DFT results

## monoclinic ordered MoSe$_{1.5}$Te$_{0.5}$ [P2/m, No. 10], sheet, thickness of 2 layers
HSE12s results
electron affinity (EA): 3.62 eV

## monoclinic ZrTeS$_{4}$ [P2/m, No. 10], sheet, thickness of 4 layers
EV93 results
electron affinity (EA): 4.33 eV

## rhombohedral GeBi$_{2}$S$_{2}$Te$_{2}$ [R3m, No. 160], sheet, number of layers: 1
rVV10 results
remark: doubtful
electron affinity (EA): 4.28 eV

## hexagonal CdTe(10$\bar{1}$0), 4.0-Å-thick slab
r2SCAN+rVV10 results
electron affinity (EA): 3.44 eV
lab value: CdTe (F-43m): electron affinity 4.28 eV (p-type)

## orthorhombic Zn$_{2}$NBr(1 0 0) [Pna2$_{1}$, No. 33], 9.3-Å-thick slab
HISS+SOC results
electron affinity (EA): 3.30 eV

## monoclinic CuCd$_{2}$InSe$_{4}$(0 1 0) [Cm, No. 8], 4.2-Å-thick slab
HSE06 results
electron affinity (EA): 3.58 eV

## orthorhombic LiZnCl$_{3}$ [Cmc2$_{1}$, No. 36], sheet, thickness of 3 layers
r2SCAN+D3(BJ) results
electron affinity (EA): 2.97 eV

## 3R-CuAlO$_{2}$(11$\bar{2}$0), 7.1-Å-thick slab
PBEsol results
electron affinity (EA): 3.10 eV

## monoclinic ordered In$_{0.6}$Al$_{0.4}$P(1 0 0) [C2, No. 5], 13.5-Å-thick slab
PBEsol results
electron affinity (EA): 4.14 eV

## SnSSe [C2/c], sheet, 3 layers
r2SCAN+rVV10 results
electron affinity (EA): 5.23 eV

## monoclinic In$_{6}$TeS$_{2}$Se$_{3}$ [Cm, No. 8], sheet, thickness of 2 layers
HSE06+D3(BJ) results
remark: doubtful
electron affinity (EA): 4.13 eV

## monoclinic ordered InP$_{0.5}$Sb$_{0.5}$(0 1 0) [Cm, No. 8], 8.8-Å-thick slab
HISS+SOC results
electron affinity (EA): 3.67 eV

## RhBr$_{3}$, sheet
HSE06 results
electron affinity (EA): 4.22 eV

## trigonal Pb$_{2}$Sn$_{4}$S$_{3}$Se$_{3}$(10$\bar{1}$0) [P$\bar{3}$m1, No. 164], 10.8-Å-thick slab
PBEsol results
electron affinity (EA): 4.33 eV

## monoclinic NaSnF$_{2}$Cl(0 0 1) [P2$_{1}$/m, No. 11], 7.7-Å-thick slab
PBEsol results
electron affinity (EA): 2.45 eV

## Pt2S3Se [Cm], sheet, 2 layers
rVV10 results
remark: doubtful
electron affinity (EA): 5.34 eV